Calculated properties

crystal, symmetry, case, method, remark, result
zinc-blende GeSi, F-43m, "N on Ge's site, ordered model, neutral, 1 unpaired electron, N relaxed off the site, 1e20 defects/cm³", HSE06 (partly with r2SCAN force constants) + T-matrix and Boltzmann transport, "the same calculation in r2SCAN missed its lab check; leaves out scattering by the defect's spin or reorientation; from a small supercell, whose images affect the defect strongly; the real, disordered material conducts heat much less well", LTC at 300 K with the defect modelled solely by its mass difference ΔM 88.6 W/m·K; phonon thermal conductivity at 300 K with defect-induced force-constant changes but no mass difference 47.9 W/m·K
4H-SiC, -, "yttrium replacing carbon, 4H, C(k) site, charge state +2, 1 unpaired electron, off-center Y, free-carrier scattering neglected, defect concentration 1×10²⁰ cm⁻³, directionally averaged", HSE06 (partly with r2SCAN force constants) + T-matrix and Boltzmann transport, "the same calculation in r2SCAN missed its lab check on dopants that give free carriers; leaves out scattering by the defect's spin or reorientation; from a small supercell, whose images affect the defect strongly", LTC at 300 K with the defect modelled solely by its mass difference ΔM 188 W/m·K
wurtzite AlN, -, "carbon replacing aluminum, charge state 0, 1 unpaired spin, C displaced from the lattice site, defect density 1e20 cm⁻³, directional average", r2SCAN + T-matrix and Boltzmann transport, this method missed its lab check; leaves out scattering by the defect's spin or reorientation, LTC at 300 K with a 20 nm boundary MFP 28.7 W/m·K; LTC at 300 K with a 100 nm boundary MFP 61.9 W/m·K; LTC at 300 K with a 1000 nm boundary MFP 117 W/m·K
β-Si₃N₄, -, "lithium at an interstitial site, defects of charge +1 at 1×10²⁰ cm⁻³, no scattering by free electrons or holes, mean over crystal directions", r2SCAN + T-matrix and Boltzmann transport, "this method missed its lab check on dopants that give free carriers; the defect's scattering is probably a little low; this method makes the pure crystal's conductivity far too high; rough, as an atom is too loosely held to be harmonic", LTC at 300 K with a 20 nm boundary MFP 23.5 W/m·K; LTC at 300 K with a 100 nm boundary MFP 58.3 W/m·K; LTC at 300 K with a 1000 nm boundary MFP 119 W/m·K
ZnInGaO4, R3m, "Co on Ga's site, ordered model, neutral, 2 unpaired electrons, 1e20 defects/cm³", r2SCAN + T-matrix and Boltzmann transport, "this method missed its lab check; leaves out scattering by the defect's spin or reorientation; the real, disordered material conducts heat much less well", lattice thermal conductivity perpendicular to the c axis at 300 K 26.7 W/m·K; phonon thermal conductivity parallel to the c-axis at T = 300 K 19.5 W/m·K
MgO, Fm3̄m, "carbon replacing magnesium, q = +2, C relaxed off-site, no electron–phonon scattering, defect density 1e20 cm⁻³", r2SCAN + T-matrix and Boltzmann transport, this method missed its lab check on dopants that give free carriers; the defect's scattering is probably a little low, phonon thermal conductivity at 300 K with defect-induced force-constant changes but no mass difference 35.4 W/m·K
sapphire (Al₂O₃), -, "germanium replacing aluminum, defects of charge +1 at 1×10²⁰ cm⁻³, no scattering by free electrons or holes, mean over crystal directions", r2SCAN + T-matrix and Boltzmann transport, this method missed its lab check on dopants that give free carriers; the defect's scattering is probably a little low, phonon thermal conductivity at 300 K with defect-induced force-constant changes but no mass difference 38.5 W/m·K
C, Fd-3m, "interstitial Cl, charge +1, no free-carrier scattering, 1e20 defects/cm³", PBEsol (partly with r2SCAN force constants) + T-matrix and Boltzmann transport, "the same calculation in r2SCAN missed its lab check on dopants that give free carriers; from a small supercell, whose images affect the defect strongly", LTC at 300 K with a 20 nm boundary MFP 59.0 W/m·K; LTC at 300 K with a 100 nm boundary MFP 141 W/m·K; LTC at 300 K with a 1000 nm boundary MFP 245 W/m·K
β-Ga₂O₃, -, "boron replacing gallium, 1 × 10²⁰ neutral defects per cm³, boron relaxed away from the tetrahedral gallium site, mean over crystal directions", PBEsol (partly with r2SCAN force constants) + T-matrix and Boltzmann transport, the same calculation in r2SCAN missed its lab check, LTC at 300 K with a 20 nm boundary MFP 5.13 W/m·K; LTC at 300 K with a 100 nm boundary MFP 8.05 W/m·K; LTC at 300 K with a 1000 nm boundary MFP 11.9 W/m·K
diamond cubic Si, -, "substitutional platinum impurity, electrically neutral, 1x10^20 defects/cc", r2SCAN + T-matrix and Boltzmann transport, "this method missed its lab check; rough, as its electronic state depends on the k-points; rough, as an atom is too loosely held to be harmonic", LTC at 300 K with the defect modelled solely by its mass difference ΔM 58.9 W/m·K; phonon thermal conductivity at 300 K with defect-induced force-constant changes but no mass difference 41.6 W/m·K
monoclinic ZrO2, P21/c, "N on O's site, threefold O site, charge -1, no free-carrier scattering, averaged over directions", r2SCAN + T-matrix and Boltzmann transport, this method missed its lab check on dopants that give free carriers; the defect's scattering is probably a little low; the host's anharmonic force constants fit less well than usual, "kL (300 K, defect conc. 1e17 cm⁻³) 10.8 W/m·K; phonon heat conductivity for 1 × 10¹⁸ defects per cubic centimetre at 300 K 10.8 W/m·K; kL (300 K, defect conc. 1e19 cm⁻³) 10.7 W/m·K; lattice heat conductivity for 1 × 10²⁰ defects per cubic centimetre at 300 K 10.6 W/m·K; phonon heat conductivity for 1 × 10²¹ defects per cubic centimeter at 300 K 9.16 W/m·K"
3C-GaP, -, "nitrogen replacing phosphorus, electrically neutral, 1x10^20 defects/cc", r2SCAN + T-matrix and Boltzmann transport, this method missed its lab check, LTC at 300 K with a 20 nm boundary MFP 7.11 W/m·K; LTC at 300 K with a 100 nm boundary MFP 18.1 W/m·K; LTC at 300 K with a 1000 nm boundary MFP 44.6 W/m·K
c-BN, -, "vacancy on the B sublattice, net charge -3 per defect, number density 1 x 10^20/cm^3, scattering by free charge carriers excluded", HSE06 (partly with r2SCAN force constants) + T-matrix and Boltzmann transport, the same calculation in r2SCAN missed its lab check on dopants that give free carriers; the defect's scattering is probably a little low; a lower structure may have been missed; this charge state may not be the stable one, LTC at 300 K with a 20 nm boundary MFP 55.8 W/m·K; LTC at 300 K with a 100 nm boundary MFP 138 W/m·K; LTC at 300 K with a 1000 nm boundary MFP 286 W/m·K
cubic GaAs, -, "phosphorus replacing gallium, net charge +2 per defect, number density 1 x 10^20/cm^3, scattering by free charge carriers excluded", HSE06 (partly with r2SCAN force constants) + T-matrix and Boltzmann transport, the same calculation in r2SCAN missed its lab check on dopants that give free carriers, LTC at 300 K with the defect modelled solely by its mass difference ΔM 41.1 W/m·K
cubic BAs, -, "phosphorus replacing boron, electrically neutral, 1x10^20 defects/cc", HSE06 (partly with r2SCAN force constants) + T-matrix and Boltzmann transport, "the same calculation in r2SCAN missed its lab check; rough, as its electronic state depends on the k-points; the force constants are rough", LTC at 300 K with the defect modelled solely by its mass difference ΔM 807 W/m·K; phonon thermal conductivity at 300 K with defect-induced force-constant changes but no mass difference 102 W/m·K
rutile SnO₂, -, "vacancy on the Sn sublattice, q = -4, w/o free-carrier scattering, directional avg.", HSE06 (partly with r2SCAN force constants) + T-matrix and Boltzmann transport, the same calculation in r2SCAN missed its lab check on dopants that give free carriers; the defect's scattering is probably a little low; the change in the bonds probably reaches beyond the atoms calculated; a lower structure may have been missed; this charge state may not be the stable one, "kL (300 K, defect conc. 1e17 cm⁻³) 47.6 W/m·K; phonon heat conductivity for 1 × 10¹⁸ defects per cubic centimetre at 300 K 47.1 W/m·K; kL (300 K, defect conc. 1e19 cm⁻³) 42.2 W/m·K; lattice heat conductivity for 1 × 10²⁰ defects per cubic centimetre at 300 K 24.8 W/m·K; phonon heat conductivity for 1 × 10²¹ defects per cubic centimeter at 300 K 8.80 W/m·K"